Simulation summary

(001) monoclinic CoNiGeSi surface (P2$_1$/m), 5.8 Å thick layer; DFT (PBE) (remark: doubtful: it includes the strain energy of another functional's geometry); specific surface energy 1.63 J m-2
(11-20) rhombohedral dicesium oxide surface (R-3m), 4.3 Å thick layer; r2SCAN meta-GGA (remark: doubtful: it includes the strain energy of another functional's geometry); specific surface energy 0.14 J m-2
(010) monoclinic InSc$_2$BN$_4$ surface (Cm), 6.9 Å thick layer; DFT (PBEsol) (remark: doubtful: the cells may differ in a second way, such as a distortion that only some of them made, so their differences needn't come from the stated change); specific surface energy 0.68 J m-2
(010) MnP-type molybdenum monoarsenide surface, 10.1 Å thick layer; DFT (PBE); specific surface energy 1.55 J m-2
(110) orthorhombic Pt-Ni-Al compound PtNiAl$_2$ surface (Pmmm), 10.6 Å thick layer; MACE-MPA-0 (machine-learned potential); specific surface energy 1.22 J m-2
SnGeO4 (P-421m), (100) surface, 9.2 Å film; DFT (PBE) (remark: doubtful: it includes the strain energy of another functional's geometry); specific surface energy 0.88 J m-2
TiSiC2 (P3m1), (11-20) surface, 9.7 Å film; RPBE (remark: doubtful: it includes the strain energy of another functional's geometry); specific surface energy 1.63 J m-2
(11-20) hexagonal ordered Hf$_{0.5}$Zr$_{0.5}$ surface (P-6m2), 9.5 Å thick layer; DFT (PBEsol); specific surface energy 1.92 J m-2
orthorhombic YAlSi (yttrium aluminum silicide) (Cmcm), (110) facet, 14.8 Å thick layer; DFT (PBE) (remark: doubtful: it includes the strain energy of another functional's geometry); specific surface energy 1.39 J m-2
(110) tetragonal hafnium(IV) silicate surface (I4$_1$/amd), 9.3 Å thick layer; MACE-MPA-0 (machine-learned potential); specific surface energy 1.22 J m-2
(100) rutile iridium(IV) oxide surface, 9.1 Å thick layer; MACE-MPA-0 (machine-learned potential); specific surface energy 1.73 J m-2
tetragonal Sr$_2$HfSnO$_6$ (strontium hafnium tin oxide) (I4/m), (100) facet, 11.5 Å thick layer; MACE-MPA-0 (machine-learned potential); specific surface energy 1.17 J m-2